[PET-MAD-S 1.6 (machine-learned potential)] orthorhombic CsRbAgBi (space group No. 40): bulk modulus K = 15 GPa
[MGGAC] Sc3TiO (space group Pm-3m) (remark: not the ground state; doubtful: differences from other cells or methods may come from unequal k-meshes, smearings or other settings): max. atomic spin moment ms = 1.378 Bohr magnetons
[MS-B86bl] cubic Ti3Sn (space group No. 221), -1.2% biaxial strain parallel to (110): N(E) within ~0.2 eV of EF = 1.285 states/eV per atom, strain energy = 4.510 meV/atom, average in-plane stress (tensile positive) = -2.910 GPa
[r2SCAN] TiWRu3Co2Ni (space group I212121), at 4 GPa: distance from Ru to its farthest first-shell neighbor = 2.676 Å, relative volume change = -1.395 %
[SCAN] RhSn2 (space group Cmce): N(E) within ~0.4 eV of EF = 0.341 states/eV per atom
[PET-OMat-S (machine-learned potential)] monoclinic Fe2CoPd3 (space group No. 10): bulk modulus K = 145 GPa
[HSE06] orthorhombic PbHg3S2Se2 (space group No. 25), Aem2 ordering: energy relative to the Fmm2 ordering = -2.511 meV/atom
[PBE0] triclinic As2S3 (space group No. 2): calculated smallest direct gap = 3.789 eV; vs experiment: As2S3 (phase not stated): smallest direct gap 2.9 eV (single crystal, 10 K, strong direct-transition edge, optical absorption)
[r2SCAN] tetragonal Ti5WMn4 (space group No. 123), under 16 GPa pressure: cell parameter a = 2.907 Å, lattice parameter c = 14.97 Å, mass density = 8.440 g cm⁻³, mean nearest-neighbour distance = 2.509 Å, minimum distance from Ti to its nearest neighbors = 2.462 Å, distance from Ti to its farthest first-shell neighbor = 2.907 Å
[WC] tetragonal HfTiGe2O8 (space group No. 82), +1.6% biaxial strain parallel to (001): calculated electronic band gap = 2.5 eV
[PBEsol] Cu4S (space group P-421c): average volume per atom = 13 Å3/atom
[r2SCAN] Sn2Si5C (space group I-4), +2.4% biaxial strain in the (001) plane: cell parameter a = 5.615 Å, lattice parameter c = 10.33 Å, mass density = 3.975 g cm⁻³, mean nearest-neighbour distance = 2.176 Å, minimum distance from Si to its nearest neighbors = 1.957 Å, distance from Si to its farthest first-shell neighbor = 2.373 Å
[r2SCAN] tetragonal Ir2NiSn (space group No. 123): minimum optical phonon frequency ω_min at the Γ point (imaginary modes negative) = 92.26 cm^-1
[EAM (force field)] monoclinic Ti4Mo3 (space group No. 12): minimum optical phonon frequency ω_min at the Γ point (imaginary modes negative) = 139.4 cm^-1
[HSE06] tetragonal FeGaAl (space group No. 107): average volume per atom = 12 Å3/atom
[PBEsol] tetragonal PbHfO3 (space group No. 87): energy relative to the P4mm phase = 73.55 meV/atom
[B3LYP] Al4InGaP4As2 (space group Cm), +4.5% uniaxial strain along [001]: calculated smallest direct gap = 2.548 eV
[HSE06] tetragonal Mn6GaGe (space group No. 123), (100) in-plane biaxial strain of +2%, no out-of-plane cell relaxation: calculated electronic band gap = 0.0 eV
[vdW-DF-C09] trigonal Ge3SeTe2 (space group No. 156): minimum optical phonon frequency ω_min at the Γ point (imaginary modes negative) = 67.61 cm^-1
[MS1] montroydite (HgO): lowest photon energy hν with α ≥ 10 μm⁻¹ = 2.783 eV, 589 nm reflectivity = 23.13 %, refractive index at 589 nm = 2.824, extinction coefficient k at 589 nm = 0.270, refractive index at 193 nm = 1.895, extinction coefficient k at 193 nm = 1.054; vs experiment: refractive index 2.37 (yellow)
[PBEsol] Ba2CoPtN (space group P4/mmm), at 2 GPa: calculated electronic band gap = 0.0 eV
[rev-vdW-DF2] monoclinic MgSn2O3 (space group No. 12), (001) in-plane biaxial strain of -3%, no out-of-plane cell relaxation: calculated smallest direct gap = 1.932 eV
[PBEsol] monoclinic MoWPt4Si6 (space group No. 6), -2% biaxial strain parallel to (001): N(E) within ~0.4 eV of EF = 0.212 states/eV per atom, strain energy = 15.68 meV/atom, average in-plane stress (tensile positive) = -8.674 GPa
[rev-vdW-DF2] monoclinic Al4S2Se3Te (space group No. 6): Al-site bond distance averaged over the first neighbor shell = 2.497 Å
[r²SCAN+D3(BJ)] tetragonal Zr3Se2 (space group No. 139), under 1.5 GPa pressure: relative volume change = -2.270 %
[rev-vdW-DF2] orthorhombic CuSnZn2O4 (space group No. 44), under 8 GPa pressure: average volume per atom = 12 Å3/atom
[PET-OMAD-S (machine-learned potential)] monoclinic Cu2ZnSnS2Se2 (space group No. 5): formation enthalpy = -0.4 eV/atom
[PBEsol] cubic Ba2MgSeO6 (space group No. 225): average volume per atom = 13 Å3/atom
[LDA] Zr3Pt4Sb4 (space group I-42m): formation enthalpy = -0.8 eV/atom
[PBEsol] rhombohedral Sc5CuSe6S2 (space group No. 160), -1% biaxial strain parallel to (0001): average volume per atom = 22 Å3/atom
[r2SCAN] IrNiSi (space group P4/nmm): mass density = 12.57 g cm⁻³, mean nearest-neighbour distance = 2.330 Å, cell parameter a = 3.511 Å, lattice parameter c = 5.980 Å, mean distance d_avg of the 13 nearest atoms from the Ir site = 2.746 Å
[PBEsol] cubic Lu4NO3 (space group No. 221): formation enthalpy = -2.6 eV/atom